First-principles data

* amorphous SiO$_2$ surface with an OH density of 4.1 nm⁻², butyltrihydroxysilane adsorbed, 1.45 nm² cell, gas at 10 Pa: transition-state theory on r²SCAN+rVV10 (remark: not checked against measurements; one patch of a glass that a learned potential made; the slab has a lower form) log10 of the equilibrium fractional coverage by the intact molecule, ignoring reactions (250 °C) -3.6